Relaxed structures from a DFT study of Ti on In's site at the In core of the 90° Shockley partial in InP (F-43m)

They can include metastable forms and reference structures, such as a clean host or a free molecule. Learned potentials proposed many of the starting structures, and made any amorphous part.

The defect in the dipole's cell (In287P288Ti, charge -1, net moment 2 μB), relaxed in r2SCAN:
576
Lattice="20.4103 -20.5032 0.021 22.9027 20.5032 -0.0398 0 0 16.707" pbc="T T T"
In 23.612 -16.654 0.014
P 16.278 -14.09 0.014
In 18.697 -13.237 0.012
P 11.417 -10.66 0.026
P 18.674 -10.675 0.008
In 21.088 -9.821 0.005
P 21.136 -7.261 0.004
P 28.302 -7.268 -0.001
In 23.546 -6.397 0
In 30.703 -6.432 0.018
In 8.988 -6.304 0.02
P 30.776 -3.87 0.003
P 37.69 -3.925 -0.002
P 23.691 -3.836 -0.005
P 8.96 -3.728 0.018
In 3.97 -2.976 0.012
In 18.922 -2.984 -0.003
P 19.359 -0.45 -0.008
In 1.116 0.43 0.015
In 8.169 0.456 0.037
P 36.876 2.937 -0.002
P 22.074 2.993 -0.011
In 17.374 3.896 -0.005
In 24.493 3.87 -0.014
In 39.287 3.852 -0.021
P 17.439 6.439 0.002
P 24.606 6.428 -0.007
P 31.883 6.366 0.037
In 19.831 7.282 -0.006
In 27.029 7.279 -0.001
In 34.306 7.258 -0.003
P 12.65 9.789 -0.016
P 19.842 9.833 0.002
P 27.068 9.844 -0.005
In 15.044 10.627 0.027
In 22.238 10.695 -0.009
In 29.489 10.716 0.008
P 22.187 13.252 -0.013
P 29.472 13.286 -0.012
In 17.39 14.032 -0.006
In 24.591 14.108 -0.018
P 24.461 16.664 -0.032
In 19.636 17.497 -0.027
P 3.539 -0.438 0.077
In 31.873 3.781 0.104
P 15.006 13.173 0.079
In 14.539 0.589 0.182
In 33.177 -3.07 0.263
P 33.926 -0.615 0.877
In 12.037 0.526 1.436
P 36.002 -0.616 1.769
P 12.719 -3.698 1.852
In 12.677 -6.277 2.034
P 30.039 -0.492 1.998
In 25.381 0.447 1.993
P 11.412 2.988 2.006
In 6.747 3.907 2.043
In 13.77 3.917 2.046
In 9.066 7.281 2.031
P 17.621 -17.506 2.099
In 20.03 -16.647 2.102
P 19.911 -14.092 2.098
P 27.08 -14.052 2.07
In 15.027 -13.264 2.103
In 22.316 -13.239 2.095
P 15.035 -10.682 2.096
P 22.285 -10.682 2.091
P 29.45 -10.681 2.076
In 31.861 -9.898 2.086
In 17.462 -9.822 2.098
In 24.684 -9.818 2.09
In 10.216 -9.75 2.117
P 31.847 -7.361 2.088
P 17.517 -7.255 2.101
P 24.72 -7.264 2.086
P 10.238 -7.164 2.106
In 19.942 -6.403 2.094
In 27.122 -6.42 2.083
P 27.225 -3.863 2.074
P 5.235 -3.804 2.11
P 20.095 -3.842 2.096
In 36.517 -3.125 2.103
In 22.52 -2.966 2.079
In 29.622 -3.032 2.087
In 7.666 -2.909 2.123
In 15.253 -2.937 2.055
P 15.891 -0.446 2.11
P 22.939 -0.425 2.06
In 4.792 0.434 2.138
In 18.265 0.424 2.103
In 40.848 0.446 2.054
P 4.389 2.98 2.076
P 18.506 2.981 2.082
P 25.709 2.995 2.062
In 35.542 3.718 2.087
In 28.167 3.826 2.069
In 20.899 3.855 2.082
P 35.507 6.321 2.072
P 21.006 6.413 2.084
P 28.245 6.397 2.081
P 13.834 6.455 2.08
In 30.679 7.249 2.128
In 16.238 7.254 2.091
In 23.408 7.283 2.083
P 16.243 9.8 2.111
P 23.441 9.843 2.082
P 30.708 9.833 2.096
In 18.633 10.661 2.091
In 25.853 10.705 2.081
P 18.584 13.214 2.092
P 25.821 13.267 2.073
In 20.97 14.087 2.077
In 28.238 14.14 2.078
P 20.839 16.642 2.061
In 23.225 17.512 2.054
P 22.845 20.059 2.055
In 34.229 -6.532 2.212
P 33.034 2.881 2.239
P 7.248 -0.37 2.251
P 34.168 -3.999 2.383
In 32.36 0.399 2.635
P 12.319 -0.431 3.849
In 28.831 0.426 4.038
In 37.102 0.422 3.997
In 11.646 -2.898 4.06
P 26.441 -0.437 4.131
P 39.585 -0.438 4.08
P 14.921 2.97 4.12
P 7.872 3.106 4.146
In 39.283 3.839 4.141
In 10.267 3.926 4.105
P 10.259 6.47 4.117
P 24.443 16.652 4.146
In 19.641 17.527 4.14
P 21.226 -17.517 4.189
In 23.625 -16.658 4.19
P 16.275 -14.101 4.186
P 23.505 -14.104 4.183
In 18.694 -13.245 4.185
In 25.898 -13.246 4.177
P 11.42 -10.673 4.196
P 18.676 -10.684 4.181
P 25.854 -10.695 4.176
In 28.252 -9.871 4.169
In 13.833 -9.763 4.175
In 21.089 -9.829 4.179
P 21.139 -7.27 4.176
P 28.251 -7.33 4.173
P 13.861 -7.179 4.153
In 30.663 -6.587 4.182
In 16.31 -6.363 4.185
In 23.544 -6.4 4.172
In 9.033 -6.23 4.196
P 30.642 -4.066 4.159
P 37.704 -3.901 4.204
P 16.424 -3.8 4.184
P 23.684 -3.844 4.166
P 9.066 -3.626 4.199
In 3.945 -2.986 4.187
In 18.89 -2.965 4.176
In 26.091 -2.984 4.16
P 3.544 -0.443 4.179
P 19.35 -0.433 4.231
In 1.137 0.434 4.159
In 14.712 0.399 4.19
In 21.781 0.438 4.176
P 29.358 2.949 4.18
P 22.086 2.989 4.164
P 36.85 2.971 4.158
In 17.309 3.83 4.161
In 24.505 3.858 4.154
P 17.408 6.388 4.178
P 24.617 6.421 4.164
P 31.878 6.357 4.238
In 34.309 7.24 4.166
In 12.654 7.284 4.166
In 19.803 7.251 4.171
In 27.038 7.284 4.165
P 12.642 9.823 4.171
P 19.829 9.807 4.175
P 27.082 9.854 4.165
In 15.051 10.615 4.206
In 22.225 10.68 4.17
In 29.504 10.739 4.176
P 22.177 13.237 4.164
P 29.512 13.321 4.162
In 17.392 14.049 4.186
In 24.58 14.097 4.158
In 31.856 3.773 4.322
P 15.026 13.152 4.256
In 8.36 0.589 4.385
In 32.933 -3.113 4.461
P 32.249 -0.633 5.105
In 10.847 0.584 5.648
P 30.17 -0.632 5.951
P 36.128 -0.492 6.146
In 29.583 -3.124 6.233
In 40.829 0.433 6.165
In 25.353 0.46 6.246
P 11.432 3.034 6.174
In 20.888 3.841 6.248
In 13.821 3.856 6.223
In 28.133 3.856 6.243
P 13.836 6.412 6.237
In 9.069 7.271 6.219
P 25.804 13.245 6.246
In 28.219 14.108 6.243
P 20.838 16.654 6.232
In 23.226 17.524 6.233
P 22.862 20.074 6.207
P 17.6 -17.516 6.272
In 20.015 -16.66 6.275
P 19.9 -14.101 6.276
P 27.082 -14.064 6.276
In 15.068 -13.221 6.275
In 22.308 -13.249 6.273
P 15.051 -10.653 6.261
P 22.276 -10.69 6.27
P 29.452 -10.685 6.259
In 31.856 -9.877 6.285
In 10.218 -9.764 6.284
In 17.477 -9.812 6.268
In 24.675 -9.827 6.262
P 17.528 -7.253 6.259
P 24.706 -7.274 6.264
P 31.846 -7.339 6.294
P 10.231 -7.177 6.281
In 27.11 -6.45 6.264
In 19.952 -6.402 6.263
In 12.672 -6.301 6.266
P 27.189 -3.897 6.26
P 5.204 -3.842 6.268
P 20.099 -3.846 6.253
P 12.737 -3.718 6.259
In 22.523 -2.975 6.256
In 36.503 -3.037 6.274
In 7.616 -2.921 6.265
In 15.243 -2.916 6.297
P 6.992 -0.433 6.315
P 22.945 -0.436 6.26
In 4.625 0.426 6.304
In 18.113 0.431 6.307
P 4.38 2.985 6.263
P 18.482 2.976 6.254
P 25.69 3.005 6.253
In 35.633 3.842 6.283
In 6.754 3.889 6.262
P 21 6.402 6.257
P 28.234 6.418 6.261
P 35.554 6.407 6.258
In 16.231 7.245 6.268
In 23.404 7.268 6.251
In 30.667 7.269 6.304
P 16.243 9.793 6.292
P 23.434 9.828 6.255
P 30.701 9.844 6.271
In 18.635 10.651 6.263
In 25.846 10.685 6.253
P 18.593 13.202 6.264
In 20.973 14.096 6.25
In 34.238 -6.523 6.358
P 15.652 -0.378 6.415
P 33.214 2.94 6.419
P 34.187 -3.984 6.465
In 33.823 0.451 6.815
P 10.576 -0.438 8.025
In 29.12 0.432 8.182
In 37.352 0.398 8.193
In 25.893 -13.2 8.349
In 28.279 -9.825 8.346
P 13.893 -7.227 8.334
P 16.479 -3.84 8.346
P 23.69 -3.836 8.348
In 26.098 -2.959 8.341
In 11.271 -2.907 8.261
P 19.359 -0.451 8.344
P 39.747 -0.45 8.295
P 26.629 -0.432 8.263
In 21.763 0.442 8.329
P 7.933 2.982 8.325
P 22.071 2.991 8.342
P 29.391 2.977 8.309
P 15.001 3.103 8.335
In 10.294 3.891 8.275
In 17.376 3.899 8.348
In 24.49 3.865 8.339
In 39.286 3.852 8.333
P 10.256 6.438 8.302
P 24.6 6.422 8.346
In 12.657 7.249 8.324
In 19.833 7.284 8.348
P 12.65 9.79 8.337
P 27.054 9.829 8.348
In 22.238 10.695 8.344
P 22.185 13.252 8.34
P 29.441 13.251 8.341
In 17.391 14.033 8.348
In 24.589 14.107 8.335
P 24.459 16.662 8.321
In 19.636 17.497 8.327
P 21.217 -17.519 8.366
In 23.612 -16.656 8.367
P 16.277 -14.089 8.369
P 23.51 -14.096 8.361
In 18.696 -13.237 8.366
P 11.416 -10.664 8.38
P 18.673 -10.675 8.362
P 25.872 -10.652 8.351
In 13.841 -9.797 8.357
In 21.087 -9.821 8.359
P 21.135 -7.261 8.357
P 28.303 -7.271 8.353
In 8.953 -6.365 8.373
In 16.333 -6.394 8.352
In 23.545 -6.396 8.354
In 30.702 -6.433 8.371
P 30.775 -3.872 8.356
P 37.69 -3.924 8.351
P 8.852 -3.81 8.371
In 3.967 -2.977 8.365
In 18.924 -2.985 8.35
P 3.538 -0.44 8.427
In 1.115 0.429 8.367
In 8.188 0.406 8.386
P 36.875 2.937 8.352
P 17.442 6.443 8.356
P 31.882 6.363 8.39
In 27.022 7.267 8.353
In 34.305 7.254 8.351
P 19.842 9.834 8.355
In 15.044 10.628 8.38
In 29.474 10.688 8.362
P 15.007 13.174 8.432
In 31.872 3.779 8.457
In 33.175 -3.07 8.616
In 14.544 0.59 8.55
P 33.925 -0.615 9.23
In 12.054 0.59 9.817
P 36.001 -0.615 10.126
P 12.749 -3.717 10.297
In 25.382 0.446 10.346
P 27.083 -14.059 10.422
In 22.316 -13.239 10.448
P 22.285 -10.682 10.444
P 29.451 -10.686 10.431
In 31.861 -9.898 10.439
In 24.684 -9.818 10.442
P 31.847 -7.362 10.442
P 24.72 -7.263 10.439
In 19.942 -6.402 10.447
In 27.122 -6.421 10.437
In 12.673 -6.295 10.391
P 27.225 -3.863 10.427
In 22.52 -2.966 10.433
In 29.622 -3.032 10.44
In 15.277 -2.93 10.416
P 30.038 -0.493 10.352
P 22.939 -0.425 10.413
In 40.85 0.446 10.408
P 4.391 2.98 10.429
P 11.425 3.034 10.367
P 18.507 2.982 10.436
P 25.709 2.994 10.416
In 35.543 3.718 10.441
In 28.167 3.824 10.424
In 6.754 3.898 10.385
In 13.786 3.941 10.399
In 20.9 3.855 10.436
P 35.506 6.321 10.427
P 21.006 6.412 10.438
P 28.244 6.394 10.435
P 13.841 6.474 10.433
In 9.069 7.275 10.386
In 16.246 7.264 10.444
In 23.407 7.282 10.437
P 23.438 9.841 10.436
In 18.636 10.666 10.445
In 25.849 10.701 10.436
P 18.586 13.217 10.446
P 25.814 13.262 10.428
In 20.972 14.088 10.431
In 28.23 14.13 10.434
P 20.84 16.643 10.415
In 23.226 17.513 10.409
P 22.848 20.059 10.409
P 17.621 -17.507 10.452
In 20.03 -16.648 10.455
P 19.911 -14.093 10.451
In 15.026 -13.262 10.459
P 15.033 -10.68 10.455
In 10.215 -9.758 10.473
In 17.461 -9.822 10.452
P 17.516 -7.255 10.455
P 10.232 -7.172 10.461
P 5.226 -3.813 10.465
P 20.095 -3.842 10.451
In 36.517 -3.123 10.457
In 7.651 -2.916 10.501
P 15.903 -0.442 10.472
In 4.785 0.433 10.489
In 18.275 0.425 10.46
In 30.679 7.244 10.483
P 16.246 9.808 10.465
P 30.706 9.827 10.45
In 34.229 -6.532 10.566
P 7.237 -0.378 10.603
P 33.033 2.881 10.594
P 34.168 -3.998 10.735
In 32.359 0.399 10.988
P 12.317 -0.423 12.213
In 37.107 0.422 12.35
P 39.588 -0.438 12.435
In 28.831 0.427 12.392
P 21.226 -17.518 12.542
In 23.624 -16.658 12.541
P 16.275 -14.101 12.54
P 23.505 -14.104 12.536
In 18.694 -13.245 12.538
In 25.899 -13.246 12.525
P 18.676 -10.684 12.535
P 25.854 -10.695 12.528
In 28.253 -9.872 12.522
In 13.831 -9.757 12.535
In 21.089 -9.828 12.532
P 21.14 -7.27 12.53
P 28.251 -7.331 12.526
P 13.858 -7.17 12.518
In 30.664 -6.587 12.535
In 16.311 -6.362 12.54
In 23.544 -6.4 12.525
P 30.643 -4.066 12.512
P 16.43 -3.8 12.547
P 23.684 -3.844 12.52
In 3.945 -2.986 12.545
In 18.895 -2.964 12.534
In 26.091 -2.984 12.514
In 11.65 -2.888 12.474
P 3.546 -0.443 12.536
P 26.441 -0.437 12.485
In 1.138 0.434 12.516
In 14.713 0.401 12.548
In 21.787 0.439 12.531
P 14.923 2.973 12.472
P 22.087 2.99 12.519
P 29.358 2.95 12.535
P 36.851 2.971 12.513
P 7.873 3.108 12.498
In 17.312 3.831 12.516
In 39.284 3.84 12.494
In 10.271 3.923 12.472
In 24.507 3.859 12.508
P 17.41 6.39 12.531
P 24.618 6.422 12.518
P 10.26 6.467 12.477
In 34.309 7.242 12.521
In 12.654 7.286 12.521
In 19.805 7.252 12.525
In 27.038 7.285 12.519
P 12.642 9.825 12.526
P 19.83 9.808 12.529
P 27.083 9.855 12.519
In 22.225 10.681 12.525
In 29.505 10.74 12.53
P 22.178 13.238 12.519
P 29.512 13.321 12.516
In 17.392 14.049 12.54
In 24.58 14.097 12.515
P 24.443 16.652 12.502
In 19.642 17.528 12.495
P 11.42 -10.671 12.554
In 9.033 -6.229 12.553
P 37.705 -3.901 12.557
P 9.068 -3.624 12.561
P 19.358 -0.433 12.588
P 31.879 6.358 12.594
In 15.051 10.616 12.561
P 15.026 13.153 12.609
In 8.34 0.589 12.731
In 31.856 3.773 12.677
In 32.934 -3.114 12.814
P 32.25 -0.634 13.458
In 10.821 0.571 13.997
P 30.172 -0.631 14.304
P 36.13 -0.492 14.498
In 40.832 0.433 14.519
P 11.432 3.013 14.541
P 17.601 -17.516 14.626
In 20.016 -16.66 14.629
P 19.901 -14.101 14.629
P 27.08 -14.058 14.628
In 15.068 -13.22 14.628
In 22.309 -13.248 14.625
P 15.052 -10.652 14.615
P 22.276 -10.69 14.623
P 29.452 -10.684 14.614
In 31.856 -9.877 14.64
In 10.22 -9.752 14.641
In 17.478 -9.812 14.621
In 24.675 -9.827 14.613
P 17.53 -7.253 14.613
P 24.706 -7.273 14.616
P 31.846 -7.338 14.648
P 10.238 -7.165 14.637
In 19.952 -6.402 14.617
In 27.11 -6.449 14.617
In 12.671 -6.267 14.63
P 27.189 -3.896 14.613
P 5.213 -3.833 14.623
P 20.102 -3.846 14.61
In 29.584 -3.123 14.587
In 22.525 -2.974 14.611
In 36.504 -3.037 14.627
In 7.633 -2.921 14.645
P 22.947 -0.435 14.616
In 25.355 0.462 14.601
P 4.378 2.985 14.617
P 18.483 2.978 14.609
P 25.692 3.007 14.607
In 20.89 3.843 14.603
In 35.634 3.844 14.636
In 6.747 3.898 14.607
In 13.819 3.851 14.576
In 28.134 3.859 14.597
P 13.833 6.408 14.591
P 21.002 6.404 14.611
P 28.236 6.422 14.615
P 35.554 6.408 14.613
In 16.229 7.242 14.621
In 9.069 7.273 14.574
In 23.406 7.271 14.605
P 16.242 9.791 14.646
P 23.438 9.831 14.61
P 30.705 9.852 14.625
In 18.634 10.65 14.617
In 25.85 10.689 14.608
P 18.593 13.201 14.618
P 25.811 13.249 14.601
In 20.972 14.096 14.605
In 28.226 14.118 14.599
P 20.838 16.653 14.587
In 23.226 17.525 14.588
P 22.863 20.075 14.563
In 34.238 -6.523 14.712
P 12.713 -3.673 14.707
In 15.233 -2.917 14.653
P 6.997 -0.431 14.678
In 4.625 0.427 14.662
In 18.118 0.432 14.661
In 30.668 7.275 14.66
P 34.187 -3.983 14.819
P 15.661 -0.38 14.766
P 33.215 2.94 14.773
In 33.826 0.451 15.166
P 10.51 -0.543 16.362
In 29.12 0.434 16.535
In 37.353 0.398 16.544
Ti 11.294 -2.843 16.616
P 39.747 -0.451 16.648
P 26.63 -0.431 16.617
In 10.299 3.894 16.634
P 21.217 -17.518 16.72
P 23.509 -14.095 16.714
In 25.891 -13.198 16.702
P 25.871 -10.65 16.704
In 13.841 -9.791 16.71
In 28.278 -9.821 16.699
P 13.895 -7.222 16.686
In 16.333 -6.392 16.706
P 16.479 -3.839 16.699
In 26.099 -2.958 16.695
In 21.764 0.444 16.684
P 7.927 3.014 16.679
P 29.392 2.978 16.663
P 14.996 3.1 16.689
P 10.257 6.439 16.657
In 12.658 7.248 16.68
